DFT results

rocksalt Al0.75Sc0.25N co-doped with 8.33% Hf on the cation sublattice and 8.33% C on the anion sublattice, fully relaxed, single Al32Sc12Hf4C4N44 SQS / r²SCAN+rVV10 / ECN of Al 5.8 / mean bond length around Al 2.076 Å / ECN of Sc 5.9 / mean bond length around Sc 2.176 Å / ECN of Hf 5.9 / mean bond length around Hf 2.172 Å
Al- and Ta-codoped o-ZrO2 (Pca2₁), Al at 3.12% and Ta at 3.12% of the cation sublattice, fully relaxed, single Zr30AlTaO64 SQS / r²SCAN+rVV10 / ECN of Al 5.6 / mean bond length around Al 1.968 Å / ECN of Zr 6.7 / mean bond length around Zr 2.142 Å / ECN of Ta 6.5 / mean bond length around Ta 2.041 Å